Calculated properties

amorphous HfO2 covered by Bi3Ti by DFT (r2SCAN) (remark: a learned potential made the glass) => electrode work function (WF) after interface cleavage 3.87 eV, work per unit area to separate the interface without relaxation 0.780 J m⁻²
PtRe on amorphous ZrO2 by DFT (r2SCAN) (remark: a learned potential made the glass) => electrode work function (WF) after interface cleavage 4.81 eV, work per unit area to separate the interface without relaxation 2.01 J m⁻²
OsTi on amorphous HfSiO4 by DFT (r2SCAN) (remark: a learned potential made the glass) => electrode work function (WF) after interface cleavage 3.28 eV, work per unit area to separate the interface without relaxation 2.30 J m⁻²
amorphous HfSiO4 covered by Y by DFT (r2SCAN) (remark: a learned potential made the glass) => electrode work function (WF) after interface cleavage 2.89 eV
amorphous HfO2 covered by Ba3Ti by DFT (r2SCAN) (remark: a learned potential made the glass) => electrode work function (WF) after interface cleavage 2.40 eV
amorphous HfO2 covered by NiTl by DFT (r2SCAN) (remark: a learned potential made the glass) => electrode work function (WF) after interface cleavage 3.56 eV, work per unit area to separate the interface without relaxation 0.358 J m⁻²
amorphous HfSiO4 covered by LaTa by DFT (r2SCAN) (remark: a learned potential made the glass) => electrode work function (WF) after interface cleavage 2.67 eV, work per unit area to separate the interface without relaxation 2.09 J m⁻²
amorphous HfSiO4 covered by Ta by DFT (r2SCAN) (remark: a learned potential made the glass) => electrode work function (WF) after interface cleavage 3.67 eV, work per unit area to separate the interface without relaxation 2.67 J m⁻²